* RbF(100) [Fm-3m]/SrTiO3(110) [Pm-3m] heterojunction, coincidence cell 3: r2SCAN+rVV10 with HSE06 band edges valence offset (film less substrate) -2.82 eV, conduction offset (film less substrate) 1.59 eV
* InGaAs (In content 56.25%)–Al0.125Ga0.875As0.375Sb0.625 heterointerface (substrate: InP(001)): HSE06 with spin–orbit coupling electron barrier from the first layer into the second 0.693 eV, hole barrier from the first layer into the second -0.465 eV, calculated first layer's gap 0.601 eV, calculated second layer's gap 0.828 eV
* C49-TiSi2 on a GaP(001) substrate: r²SCAN interface energy 0.274 J/m²
* InAsP (P content 81.25%)–In0.5Al0.5As0.5P0.5 heterointerface (substrate: InP(001)): HSE06 with spin–orbit coupling electron barrier from the first layer into the second 0.529 eV, hole barrier from the first layer into the second 0.0804 eV, calculated first layer's gap 1.17 eV, calculated second layer's gap 1.78 eV
* P42/mnm SnO2(101) on P21 Te2O5(10-1), fit 4: r2SCAN+rVV10 work of separation 2.00 J/m², shortest distance across 2.02 Å, interface dipole -0.0635 eV
* Ar(100) [Fm-3m]/LiF(100) [Fm-3m] heterojunction: r2SCAN+rVV10 with HSE06 band edges valence offset (film less substrate) -1.54 eV, conduction offset (film less substrate) -2.98 eV
* TmAu(100) [Pm-3m]/ZnO(10-10) [P63mc] junction: r2SCAN+rVV10 shortest distance across 2.02 Å, interface dipole -0.899 eV
* Co(0001) [P63/mmc]/AlSb(110) [F-43m] junction: r2SCAN+rVV10 shortest distance across 2.41 Å, interface dipole 0.586 eV
* Ta2C(10-10) [P-3m1] on top of AlGaN2(010) [Pmc21] [wurtzite (10-10)]: r2SCAN+rVV10 with HSE06 band edges (remark: this method failed a lab check: a barrier's change between two metals on one substrate) electron barrier 1.82 eV, hole barrier 2.57 eV
* VFeSb(110) [F-43m]/InN(11-20) [P63mc] junction: r2SCAN+rVV10 work of separation 2.36 J/m², shortest distance across 1.78 Å, interface dipole -0.331 eV
* CaS(100) [Fm-3m]/Sr2Nb2O7(010) [Cmc21] junction: r2SCAN+rVV10 work of separation 0.560 J/m², shortest distance across 2.38 Å, interface dipole 0.0262 eV
* tetragonal lanthanum oxide bromide in P4/nmm: r2SCAN+rVV10 energy given off on taking up solid Al 0.00 eV per Al atom, mass that the first step takes up as Al 0.0 %
* Au(100) [Fm-3m] on top of BaWO4(001) [I41/a]: r2SCAN+rVV10 with HSE06 band edges (remark: this method failed a lab check: a barrier's change between two metals on one substrate) electron barrier 2.54 eV, hole barrier 3.67 eV
* Ta2Ge in I4/mcm: r²SCAN volume 16.7 Å³ per atom
* tetragonal Ta3Mn3N in I41md: r²SCAN formation energy -0.51 eV per atom
* AuSn(10-11) [P63/mmc]/CuInTe2(001) [I-42d] junction: r2SCAN+rVV10 (remark: this method failed a lab check: work of separation) work of separation 1.01 J/m²
* Al(111) [Fm-3m]/AlSb(111)B [F-43m] junction, coincidence cell 3: r2SCAN+rVV10 shortest distance across 2.63 Å, interface dipole -0.397 eV
* HfS2(0001) [P-3m1]/ZrO2(111) [Fm-3m] junction: r2SCAN+rVV10 work of separation 0.437 J/m², shortest distance across 3.28 Å, interface dipole -0.577 eV
* MgF2(101) [P42/mnm]/Sr3P2O8(0001) [R-3m] junction: r2SCAN+rVV10 work of separation 0.579 J/m², shortest distance across 2.55 Å, interface dipole 0.543 eV
* tetragonal Zr3Re3OsBe2 in P4322: r²SCAN shear modulus 75 GPa, Young's modulus 201 GPa
* tetragonal YSc2Hf6Al3 in P4/mmm: r²SCAN formation energy -0.16 eV per atom
* BaZrO3(100) [Pm-3m]/LaSF(001) [P4/nmm] heterojunction: r2SCAN+rVV10 with HSE06 band edges valence offset (film less substrate) -0.808 eV, conduction offset (film less substrate) 1.52 eV
* K2Se(111) [Fm-3m]/Sr2Ge(100) [Pnma] heterojunction: r2SCAN+rVV10 with HSE06 band edges valence offset (film less substrate) -3.05 eV, conduction offset (film less substrate) -0.878 eV
* amorphous SiO2/HfO2 stack with an oxide layer whose cations are 75% tantalum and 25% germanium: r²SCAN (remark: a learned potential made the glass) added thickness 3.21 Å, energy per cation from its crystalline oxide 0.239 eV
* P63/mmc Co(0001) on P42/nmc ZrO2(101): r2SCAN+rVV10 with HSE06 band edges (remark: this method failed a lab check: a barrier's change between two metals on one substrate) electron barrier 2.06 eV, hole barrier 3.63 eV
* AlCu on amorphous Al2O3: r²SCAN (remark: a learned potential made the glass) work function of the parted electrode 4.32 eV, unrelaxed work of separation 1.44 J/m²
* hexagonal Y3NiAl3Si2 in P-62m: r²SCAN shear modulus 70 GPa, Young's modulus 169 GPa
* InAsSb (Sb content 12.5%)–AlAsSb (Sb content 62.5%) heterointerface (substrate: GaSb(001)): HSE06 with spin–orbit coupling electron barrier from the first layer into the second 1.11 eV, hole barrier from the first layer into the second 0.0771 eV, calculated first layer's gap 0.135 eV, calculated second layer's gap 1.33 eV
* SiO2(100) [P41212]/BaTiO3(010) [Amm2] heterojunction: r2SCAN+rVV10 with HSE06 band edges valence offset (film less substrate) -1.43 eV, conduction offset (film less substrate) 2.61 eV
* CaTi2O4(001) [Cmcm]/Au2O3(100) [Fdd2] junction: r2SCAN+rVV10 (remark: this method failed a lab check: work of separation) work of separation 4.31 J/m²
* BeO(10-10) [P63mc]/Mg4Ta2O9(0001) [P-3c1] heterojunction: r2SCAN+rVV10 with HSE06 band edges valence offset (film less substrate) -0.764 eV, conduction offset (film less substrate) 2.94 eV
* NaF(100) [Fm-3m]/Rb2PbCl6(100) [Fm-3m] junction: r2SCAN+rVV10 work of separation 0.154 J/m², shortest distance across 2.85 Å, interface dipole -0.186 eV